Calculated properties

When Mn3CrCo4Ge4 (C2/m) is calculated with PET-OMat-S (machine-learned potential), the transverse wave speed cT in a polycrystalline solid is 2.699 km/s and the Debye characteristic temperature from elastic data is 389.6 K.